CsCdInI₄ (space group P2₁/m) / r²SCAN+rVV10 / mean Bader basin volume (Cs) 42.0 Å³ / mean Bader basin volume (Cd) 21.4 Å³ / mean Bader basin volume (In) 33.6 Å³ / mean Bader basin volume (I) 51.5 Å³
CuPdBr4 (space group C2/m) / r²SCAN+U+rVV10 / nearest neighbours (Cu–Br) 2.42 Å / nearest neighbours (Pd–Br) 2.45 Å
CsBC₂F₈ (space group P2₁/m) / HSE06 / computed band gap 8.36 eV
Sr₂MgIr₄Ga₃ (space group P-4m2) / r2SCAN / permittivity at 633 nm (ε1) 0.31 / permittivity at 633 nm (ε2) 22
CaMn(PO₄)₂ (space group P-3) / r²SCAN+U / shear modulus 44.9 GPa / Young's modulus 111 GPa / Poisson ratio 0.24 / density 3.53 g/cm³ / hydrostatic bulk modulus 70.5 GPa / universal anisotropy index 0.48
Ca₅Ag₂Sn (space group I4/mcm) / r2SCAN / nearest neighbours (Ag–Ag) 2.75 Å / nearest neighbours (Ca–Ag) 3.18 Å / nearest neighbours (Ca–Sn) 3.37 Å
TaB (space group Cmcm) / r2SCAN / interband ε2 (3 eV) 12 / interband ε2 (5 eV) 13
La₃Mg₅Ag₂ (space group P4/mbm) / r2SCAN / shear modulus 20.7 GPa / Young's modulus 53.8 GPa / Poisson ratio 0.30 / density 4.69 g/cm³ / hydrostatic bulk modulus 44.6 GPa / universal anisotropy index 1.3
V₂Cr₄Ge₃C₃ (space group C2/c) / r2SCAN / plasma frequency 2.11 eV / rms Fermi velocity 1.60 ×10⁵ m/s / resistivity times mean free path 18.9 ×10⁻¹⁶ Ω m² / lowest plasma frequency 1.63 eV / highest plasma frequency 2.32 eV / resistivity times mean free path along best axis 15.6 ×10⁻¹⁶ Ω m²
Sc₆SbSe₄ (space group Cmcm) / r2SCAN / electrons per atom (filled shells, Sc 3d) 2.0 / band centre from the Fermi level (filled shells, Sc 3d) -2.44 eV / electrons per atom (filled shells, Sb 5s) 1.5 / band centre from the Fermi level (filled shells, Sb 5s) -10.15 eV / electrons per atom (filled shells, Sb 5p) 4.0 / band centre from the Fermi level (filled shells, Sb 5p) -3.35 eV
HfTa₂Mo (space group Immm) / r2SCAN / states at Fermi level with spin-orbit coupling 0.95 per eV per atom
KCd(OCN)₃ (space group Pnma) / r²SCAN shifted to the HSE06 gap / onset of direct absorption at 1 per μm 6.07 eV / computed onset above band gap 0.34 eV / onset of direct absorption at 10 per μm 6.53 eV / direct absorption at 589 nm 0.00 per μm / efficiency of an ideal solar cell 0.5 μm thick by direct absorption 0.0 %
BaCuTeF (space group P4/nmm) / r²SCAN with spin–orbit coupling / r2SCAN gap with the coupling 1.08 eV [measured: band gap = 2.3 eV (P4/nmm, 298 K, bulk)]
Sc₃Pd₄Ag (space group R-3m) / r2SCAN / mean Bader basin volume (Sc) 10.5 Å³ / mean Bader basin volume (Pd) 22.0 Å³ / mean Bader basin volume (Ag) 18.4 Å³
CsTl₂CuBr₅ (space group I4/mcm) / r²SCAN+rVV10 / states at Fermi level with spin-orbit coupling 0.41 per eV per atom
RhInSn₂ (space group Cmcm) / r2SCAN / states at the Fermi level 0.36 per eV per atom
Ba₂AgTeO₆ (space group Fm-3m) / r2SCAN / mean Bader basin volume (Ag) 13.7 Å³ / mean Bader basin volume (Ba) 22.5 Å³ / mean Bader basin volume (Te) 8.5 Å³ / mean Bader basin volume (O) 13.1 Å³
EuGa2As2O7 (space group R32), 151Eu Mössbauer spectrum / r2SCAN / isomer shift against EuF3 (Eu) -14.4 mm/s / quadrupole coupling (Eu) -9.95 mm/s / field gradient Vzz (Eu) -7.92 ×10²¹ V/m² / field gradient's asymmetry (Eu) 0.00
Cu₂V₂O₇ (space group C2/c) / r²SCAN shifted to the HSE06 gap / refractive index at 589 nm (nearly perpendicular to the bc plane) 2.14 / refractive index at 589 nm (along b) 2.63 / refractive index at 589 nm (at 3° from c) 2.69 [measured: refractive index = 2.055 (β, at 589 nm)]
barite-type BaCrO₄ / r2SCAN / mean Bader charge (Ba) 1.71 e / mean Bader charge (Cr) 2.17 e / mean Bader charge (O) -0.97 e
Cs₄PbU₃O₁₂ (space group Im-3m) / r2SCAN / electrons per atom (filled shells, U 6d) 1.8 / band centre from the valence band top (filled shells, U 6d) -2.95 eV / electrons per atom (filled shells, U 5f) 2.5 / band centre from the valence band top (filled shells, U 5f) -1.73 eV / electrons per atom (filled shells, O 2p) 4.6 / band centre from the valence band top (filled shells, O 2p) -1.82 eV
Tm₃FeSi₃ (space group C2/m) / r2SCAN / plasma frequency 1.33 eV / rms Fermi velocity 1.68 ×10⁵ m/s / resistivity times mean free path 51.0 ×10⁻¹⁶ Ω m² / lowest plasma frequency 1.11 eV / highest plasma frequency 1.51 eV / resistivity times mean free path along best axis 40.5 ×10⁻¹⁶ Ω m²
KYS₂ (space group R-3m) / r²SCAN+rVV10 / hole mass (in the ab plane) 0.64 m_e / hole mass (along c) 3.7 m_e
BaMg₂Bi₂ (space group Fddd) / HSE06 / computed least direct gap 0.76 eV / computed band gap with spin-orbit coupling 0.20 eV / computed least direct gap with spin-orbit coupling 0.20 eV
Sr₃CrP₃ (space group Cmce) / r²SCAN+rVV10 / magnetisation 0.19 T
Cs2Co3RhF12 (space group C2/m) / r²SCAN+U / resistivity times mean free path along worst axis 302 ×10⁻¹⁶ Ω m² / spin polarisation of current -6 %
MgPd₈Au₂ (space group C2/m) / r2SCAN / net magnetic moment 0.08 μB per atom
Zr₂FeRh (space group P4/mmm) / r2SCAN / interband ε2 (3 eV) 16 / interband ε2 (5 eV) 13
CaCu₂Ga₅ (space group Immm) / r2SCAN / volume 17.0 Å³ per atom
HfZr₂C₂ (space group Immm) / r2SCAN / nearest neighbours (Zr–C) 2.27 Å / nearest neighbours (Hf–C) 2.33 Å
garnet-type Ca₃In₂Ge₃O₁₂ / r2SCAN / energy above hull 0.0 meV/atom / cohesive energy 5.25 eV/atom / density 5.04 g/cm³
ErAu₂ (space group I4/mmm) / r2SCAN / states at the Fermi level per eV per atom of its element (Er 5d) 0.50 / states at the Fermi level per eV per atom of its element (Au 5d) 0.031